Calculated properties

Ni₃Fe in Pmmn, no. 59, under biaxial strain of -2% in the (001) plane
functional: HSE
near-Fermi-level density of states (DOS, window half-width ≈ 0.2 eV): 0.290 states/eV per atom
spin polarization near the Fermi level: -27.48 %
largest atomic spin magnetic moment: 3.367 μ_B
observed: unstrained Ni3Fe (Cu3Au type, Pm-3m): ordered moment = 2.99 μB (for Fe, ordered state)

BaRh₂Sn in Pmmn, no. 59
functional: HSE
near-Fermi-level density of states (DOS, window half-width ≈ 0.2 eV): 0.391 states/eV per atom
energy per atom referenced to the R-3m structure: 18.92 meV/atom